At the r2SCAN+rVV10 level, C16H10AgClN2O4 (Pc) shows a 4d-projected electron count per Ag site in the occupied bands of 9.8, an occupied Ag 4d band center relative to the valence band maximum of -1.91 eV, a 2p-projected electron count per C site in the occupied bands of 2.7, an occupied C 2p band center relative to the valence band maximum of -4.83 eV, a 2p-projected electron count per O site in the occupied bands of 4.7 and an occupied O 2p band center relative to the valence band maximum of -3.71 eV. At the r2SCAN level, Mg4MnTa3N8 (R-3m) shows a 3d-projected electron count per Mn site in the occupied bands of 5.3, a mean energy of the filled manganese 3d states measured from the Fermi level of -3.26 eV, a 5d-projected electron count per Ta site in the occupied bands of 2.9, a mean energy of the filled tantalum 5d states measured from the Fermi level of -5.42 eV, a 2p-projected electron count per N site in the occupied bands of 4.5 and a mean energy of the filled nitrogen 2p states measured from the Fermi level of -4.76 eV. At the r2SCAN level, ScFeRh2 (P4/mmm) shows a 3d-projected electron count per Sc site in the occupied bands of 1.9, a mean energy of the filled scandium 3d states measured from the Fermi level of -3.02 eV, a 3d-projected electron count per Fe site in the occupied bands of 6.3, a mean energy of the filled iron 3d states measured from the Fermi level of -4.03 eV, a 4d-projected electron count per Rh site in the occupied bands of 8.4 and a mean energy of the filled rhodium 4d states measured from the Fermi level of -2.88 eV. According to r2SCAN, Heusler Ru2TiSn has a 5p-projected electron count per Sn site in the occupied bands of 2.7 and an occupied Sn 5p band center relative to the valence band maximum of -4.72 eV. According to r2SCAN, MgAlON (Pca2_1) has a 3p-projected electron count per Al site in the occupied bands of 0.8, an occupied Al 3p band center relative to the valence band maximum of -3.08 eV, a 2p-projected electron count per O site in the occupied bands of 5.4, an occupied O 2p band center relative to the valence band maximum of -3.50 eV, a 2p-projected electron count per N site in the occupied bands of 4.7 and an occupied N 2p band center relative to the valence band maximum of -1.67 eV. At the r2SCAN+U level, CaCrGe2O6 (P2_1/c) shows a 2p-projected electron count per O site in the occupied bands of 5.1 and an occupied O 2p band center relative to the valence band maximum of -5.37 eV. According to r2SCAN, CuGa4Al (I4/mcm) has a 3p-projected electron count per Al site in the occupied bands of 2.1 and a mean energy of the filled aluminum 3p states measured from the Fermi level of -4.84 eV. At the r2SCAN level, Sr2NiRh3Sb4 (P-4m2) shows a 5p-projected electron count per Sb site in the occupied bands of 3.6 and a mean energy of the filled antimony 5p states measured from the Fermi level of -3.61 eV. According to r2SCAN, V4Cr3 (R-3m) has a 3d-projected electron count per V site in the occupied bands of 4.0, a mean energy of the filled vanadium 3d states measured from the Fermi level of -1.43 eV, a 3d-projected electron count per Cr site in the occupied bands of 5.2 and a mean energy of the filled chromium 3d states measured from the Fermi level of -1.68 eV. According to r2SCAN, NiPd2Pt3 (C2/c) has a 3d-projected electron count per Ni site in the occupied bands of 8.6, a mean energy of the filled nickel 3d states measured from the Fermi level of -2.48 eV, a 4d-projected electron count per Pd site in the occupied bands of 9.3, a mean energy of the filled palladium 4d states measured from the Fermi level of -2.95 eV, a 5d-projected electron count per Pt site in the occupied bands of 9.0 and a mean energy of the filled platinum 5d states measured from the Fermi level of -3.32 eV. At the r2SCAN+rVV10 level, Li2TcBr6 (R-3) shows a 4d-projected electron count per Tc site in the occupied bands of 5.3, an occupied Tc 4d band center relative to the valence band maximum of -2.66 eV, a 4p-projected electron count per Br site in the occupied bands of 5.4 and an occupied Br 4p band center relative to the valence band maximum of -1.78 eV. According to r2SCAN, Ba3Pt4Zn2In2 (P-3m1) has a 5s-projected electron count per In site in the occupied bands of 1.4, a mean energy of the filled indium 5s states measured from the Fermi level of -5.40 eV, a 5p-projected electron count per In site in the occupied bands of 1.9 and a mean energy of the filled indium 5p states measured from the Fermi level of -3.41 eV. According to r2SCAN, CrFe2Ni (Cmm2) has a 3d-projected electron count per Cr site in the occupied bands of 5.2, a mean energy of the filled chromium 3d states measured from the Fermi level of -2.24 eV, a 3d-projected electron count per Fe site in the occupied bands of 6.7, a mean energy of the filled iron 3d states measured from the Fermi level of -2.65 eV, a 3d-projected electron count per Ni site in the occupied bands of 8.8 and a mean energy of the filled nickel 3d states measured from the Fermi level of -2.28 eV. At the r2SCAN+rVV10 level, C22H14Br2F4N6O2Zn (C2) shows a 2p-projected electron count per N site in the occupied bands of 3.5, an occupied N 2p band center relative to the valence band maximum of -5.05 eV, a 1s-projected electron count per H site in the occupied bands of 0.6, an occupied H 1s band center relative to the valence band maximum of -6.32 eV, a 4p-projected electron count per Br site in the occupied bands of 5.7 and an occupied Br 4p band center relative to the valence band maximum of -0.99 eV. According to r2SCAN, Ni6RuGa (Fmmm) has a 3d-projected electron count per Ni site in the occupied bands of 8.8, a mean energy of the filled nickel 3d states measured from the Fermi level of -2.20 eV, a 4d-projected electron count per Ru site in the occupied bands of 7.4, a mean energy of the filled ruthenium 4d states measured from the Fermi level of -2.96 eV, a 4s-projected electron count per Ga site in the occupied bands of 1.2 and a mean energy of the filled gallium 4s states measured from the Fermi level of -7.93 eV. At the r2SCAN level, NaLuRuH6 (F-43m) shows a 5d-projected electron count per Lu site in the occupied bands of 1.8, an occupied Lu 5d band center relative to the valence band maximum of -2.12 eV, a 4f-projected electron count per Lu site in the occupied bands of 14, an occupied Lu 4f band center relative to the valence band maximum of -3.35 eV, a 4d-projected electron count per Ru site in the occupied bands of 7.5 and an occupied Ru 4d band center relative to the valence band maximum of -1.01 eV. At the r2SCAN level, Ni3VTe2Se2 (Cmm2) shows a 5p-projected electron count per Te site in the occupied bands of 4.3, a mean energy of the filled tellurium 5p states measured from the Fermi level of -3.40 eV, a 4p-projected electron count per Se site in the occupied bands of 4.5 and a mean energy of the filled selenium 4p states measured from the Fermi level of -4.04 eV. According to r2SCAN, SrZnAs2O7 (P2_1/c) has a 3d-projected electron count per Zn site in the occupied bands of 9.9, an occupied Zn 3d band center relative to the valence band maximum of -3.83 eV, a 4s-projected electron count per As site in the occupied bands of 0.5, an occupied As 4s band center relative to the valence band maximum of -8.50 eV, a 4p-projected electron count per As site in the occupied bands of 1.2 and an occupied As 4p band center relative to the valence band maximum of -4.63 eV. At the r2SCAN level, KYb(SO4)2 (P-1) shows a 3p-projected electron count per S site in the occupied bands of 1.2, an occupied S 3p band center relative to the valence band maximum of -6.27 eV, a 2p-projected electron count per O site in the occupied bands of 4.9 and an occupied O 2p band center relative to the valence band maximum of -2.90 eV. At the r2SCAN+rVV10 level, KCeAuSe3 (Cmcm) shows a 3p-projected electron count per K site in the occupied bands of 6.0, an occupied K 3p band center relative to the valence band maximum of -13.56 eV, a 5d-projected electron count per Ce site in the occupied bands of 2.2, a 4f-projected electron count per Ce site in the occupied bands of 1.1, an occupied Ce 4f band center relative to the valence band maximum of -0.78 eV and a 5d-projected electron count per Au site in the occupied bands of 9.6. According to r2SCAN, VPdCu (P4/nmm) has a 3d-projected electron count per V site in the occupied bands of 3.9, a mean energy of the filled vanadium 3d states measured from the Fermi level of -1.94 eV, a 4d-projected electron count per Pd site in the occupied bands of 9.3, a mean energy of the filled palladium 4d states measured from the Fermi level of -3.72 eV, a 3d-projected electron count per Cu site in the occupied bands of 9.8 and a mean energy of the filled copper 3d states measured from the Fermi level of -2.66 eV. At the r2SCAN level, La3Ir2Ga3 (Cmcm) shows a 5d-projected electron count per La site in the occupied bands of 2.1, a mean energy of the filled lanthanum 5d states measured from the Fermi level of -2.29 eV, a 4f-projected electron count per La site in the occupied bands of 0.2, a mean energy of the filled lanthanum 4f states measured from the Fermi level of -1.62 eV, a 5d-projected electron count per Ir site in the occupied bands of 8.0 and a mean energy of the filled iridium 5d states measured from the Fermi level of -2.59 eV. According to r2SCAN, skutterudite CoAs3 (Im-3) has a 3d-projected electron count per Co site in the occupied bands of 7.9, an occupied Co 3d band center relative to the valence band maximum of -2.55 eV, a 4s-projected electron count per As site in the occupied bands of 1.7, an occupied As 4s band center relative to the valence band maximum of -11.58 eV, a 4p-projected electron count per As site in the occupied bands of 3.4 and an occupied As 4p band center relative to the valence band maximum of -4.16 eV. At the r2SCAN+rVV10 level, CmSb3S6 (P2_1/m) shows a 3p-projected electron count per S site in the occupied bands of 4.6 and an occupied S 3p band center relative to the valence band maximum of -2.76 eV. According to r2SCAN+rVV10, Rb3Ce2PaSe6 (C2/m) has a 5f-projected electron count per Pa site in the occupied bands of 1.9, a mean energy of the filled protactinium 5f states measured from the Fermi level of -1.10 eV, a 4p-projected electron count per Se site in the occupied bands of 4.8 and a mean energy of the filled selenium 4p states measured from the Fermi level of -3.77 eV. At the r2SCAN+rVV10 level, Cs3Tl3SrI8 (R-3m) shows a 5p-projected electron count per Cs site in the occupied bands of 6.0, an occupied Cs 5p band center relative to the valence band maximum of -7.50 eV, a 6s-projected electron count per Tl site in the occupied bands of 2.0, an occupied Tl 6s band center relative to the valence band maximum of -3.63 eV, a 6p-projected electron count per Tl site in the occupied bands of 0.9 and a 5p-projected electron count per I site in the occupied bands of 5.6. At the r2SCAN+rVV10 level, Cs2CuHgBr5 (Cmc2_1) shows a 4p-projected electron count per Br site in the occupied bands of 5.6 and an occupied Br 4p band center relative to the valence band maximum of -2.98 eV. At the r2SCAN+rVV10 level, Hg3AsSe4I (P63mc) shows a 5d-projected electron count per Hg site in the occupied bands of 9.9, an occupied Hg 5d band center relative to the valence band maximum of -6.27 eV, a 4s-projected electron count per As site in the occupied bands of 1.8, an occupied As 4s band center relative to the valence band maximum of -10.24 eV, a 4p-projected electron count per As site in the occupied bands of 2.9 and a 4p-projected electron count per Se site in the occupied bands of 4.6. According to r2SCAN+U, Na5U2Cl12 (P-1) has a 6d-projected electron count per U site in the occupied bands of 1.9, a 5f-projected electron count per U site in the occupied bands of 2.8, a mean energy of the filled uranium 5f states measured from the Fermi level of -1.21 eV, a 3p-projected electron count per Cl site in the occupied bands of 5.5 and a mean energy of the filled chlorine 3p states measured from the Fermi level of -3.60 eV. At the r2SCAN+rVV10 level, C12H10Mn2N4O10 (P2_1/c) shows a 3d-projected electron count per Mn site in the occupied bands of 5.2, an occupied Mn 3d band center relative to the valence band maximum of -1.70 eV, a 2p-projected electron count per C site in the occupied bands of 2.1, an occupied C 2p band center relative to the valence band maximum of -6.69 eV, a 2p-projected electron count per O site in the occupied bands of 4.8 and an occupied O 2p band center relative to the valence band maximum of -5.13 eV. At the r2SCAN level, Ir4InSn6 (I-42m) shows a 5s-projected electron count per Sn site in the occupied bands of 1.4, a mean energy of the filled tin 5s states measured from the Fermi level of -8.21 eV, a 5p-projected electron count per Sn site in the occupied bands of 2.5 and a mean energy of the filled tin 5p states measured from the Fermi level of -4.17 eV. At the r2SCAN level, CsTlTiO3 (Cmcm) shows a 5p-projected electron count per Cs site in the occupied bands of 5.9, an occupied Cs 5p band center relative to the valence band maximum of -7.89 eV, a 6s-projected electron count per Tl site in the occupied bands of 1.7, an occupied Tl 6s band center relative to the valence band maximum of -3.34 eV, a 6p-projected electron count per Tl site in the occupied bands of 0.8 and an occupied Tl 6p band center relative to the valence band maximum of -2.52 eV.